Calculated properties

Compound & Space group & System & Theory & Remark & Result \\
\hline
one H sitting in an O vacancy of amorphous In-Zn oxide having In:Zn = 1:1 & - & q = -1, H–Zn = 1.62 and 1.85 Å, nearest O at 2.73 Å from H & r²SCAN & a learned potential made the glass; this method's wavenumbers just missed their lab check & wavenumber of the stiffest harmonic H mode 1541 cm-1; QTAIM charge of H -0.44 e \\
gas-phase ion-pair formation e⁻ + Ru(CO)4(CNMe) → Ru(CO)4⁺ + CNMe⁻ (as loosely held pieces) + e⁻ & - & CNMe: methyl isocyanide & r2SCAN-D4//ωB97X-D3(BJ) & not checked against measurements & thermodynamic threshold energy at 0 K 9.56 eV \\
HCOOH on clean Ru(0001) & - & coverage 0.99 per nm², reacted: split into CHO2 (on Ru) and H (on Ru), 1 C-H bond opened & vdW-DF2 & the same calculation in r2SCAN+rVV10 missed its lab check; other products may be lower & reaction energy for chemisorption from the gas, with reaction at the surface (negative = exothermic) -0.69 eV \\
second transition state in the aqueous cleavage of the Si-Br bond of SiH(SiH3)2-Br (a cluster model of silicon after a halogen's etch) by acid hydrolysis with H3O⁺ & - & 3 further explicit waters, etchant at 1 mol/L, associative path; at this point: Si-Br breaks and H transfer & ωB97M-V/SMD//B3LYP-D4 & - & WBI(Si–Br_leaving) 0.19; IAO charge on the central Si atom 0.56 e; IAO atomic charge on the departing Br atom -0.66 e \\
cubic Rh & Fm$\bar{3}$m & pure shear stress on the (111) plane in the [$\bar{1}$$\bar{1}$2] direction & r²SCAN & - & shortest Rh–Rh bond length at peak stress among bonds present in the unstrained crystal 2.53 Å; largest separation of initially neighboring rhodium atoms at the highest stress reached 2.91 Å \\
bare (0001)-oriented α-Al$_2$O$_3$ substrate & - & ordered monolayer of the amine C6H7N (R-NH2 → RNH2*, R = phenyl), 5.11 molecules/nm², 2 per cell & optB88-vdW on rev-vdW-DF2 geometries & not checked against measurements & ΔE$_{rxn}$ per molecule (vs uncoated surface + gas, negative if favourable) -1.65 eV \\
amorphous In-Ga-Zn oxide (In:Ga:Zn = 2:3:1) & - & O atom (neighbours In at 2.04 Å (which has 5 O), In at 2.08 Å (6 O), In at 2.11 Å (6 O); 2.63 Å from the defect) at interstitial H (charge -1; as H on metal; nearest metals In at 1.8 Å, In at 2.1 Å, Ga at 2.9 Å, In at 3.0 Å and Ga at 3.4 Å) & HSE06 ΔSCF on r2SCAN geometries & not checked against measurements; a learned potential made the glass; usually not the lowest form at this charge; without the cell's charged background, about 0.2 eV higher per unit of positive charge & oxygen 1s core-level binding energy minus its mean value in the film without defects -0.89 eV \\
o-HfO$_2$(100) on a-Al$_2$O$_3$ & - & O atom (bonded to 4 Al at 1.78 to 2.03 Å; 1.5 Å into the amorphous Al2O3 from the interface) in a stack & r2SCAN ΔSCF on HSE06 geometries & atoms' shifts narrowly missed their lab check; one small model of the interface; the band offset between the layers probably has the wrong sign & O 1s binding energy minus its mean value inside the orthorhombic HfO$_2$ 0.49 eV \\
CH$_3$CH$_2$CH$_3$(ads) → CH$_3$CH$_2$CH$_2$(ads) + H(ads) on NiAl(110) with mixed Al/Ni termination & - & - & harmonic transition-state theory on r2SCAN+rVV10//rev-vdW-DF2 & the same calculation in rev-vdW-DF2 missed its lab check on barriers & decadic logarithm of the forward rate coefficient in s⁻¹ at 200 °C -0.4; decadic logarithm of the forward rate coefficient in s⁻¹ at 300 °C 1.7; decadic logarithm of the forward rate coefficient in s⁻¹ at 400 °C 3.2; log10 of the reverse rate constant in s⁻¹ at 300 °C, per site at unit coverages 6.3; common logarithm of the reaction probability per molecule striking the surface from the gas at 300 °C -10.9 \\
gallium phosphide (GaP) & - & W$_{\mathrm{Ga}}$ defect, global-minimum configuration found for each charge state & DD-r2SCAN & not checked against measurements & principal value of the isotropic elastic dipole tensor, P, for q = -1 and E$_F$ = E$_{VBM}$ (positive = expansive) 0.8 eV \\
Ti(N(CH3)2)3Cp adsorbed on Si-terminated TiSi(210) (axes b < c < a) & - & - & rev-vdW-DF2 & this method missed its lab check & formation energy relative to gas-phase Ti(N(CH$_3$)$_2$)3Cp -1.19 eV; formation energy relative to Ti(s), CH$_4$(g), NH$_3$(g) and H$_2$(g) 8.18 eV \\
gas-phase reaction AlMe2Cl(OH2) → AlMe2Cl + H2O & - & - & a collision-limit estimate on ωB97M-V//PBE0-D3(BJ) & not checked against measurements & log10(k∞,max/s⁻¹) at 200 °C 8.1; log10(k∞,max/s⁻¹) at 300 °C 9.6; log10(k∞,max/s⁻¹) at 400 °C 10.6 \\